crystal & system & method & remark & Arrhenius activation energy of desorption of the gaseous product (250 °C) [eV] & log10 of the rate constant of desorption of the gaseous product in s⁻¹ (250 °C) \\
\hline
amorphous HfO2 with 6.7 OH per nm², carrying the product of O-H* + MoOF4 → O-MoOF3* + HF & reaction MoOF3* + H2 → MoHOF2* + HF, 1.19 nm² cell, gas at 10 Pa & transition-state theory on rev-vdW-DF2//r2SCAN+rVV10 & not checked against measurements; one patch of a glass that a learned potential made; the precursor's own reaction is doubtful; with estimated vibrations & 0.43 & 12.0 \\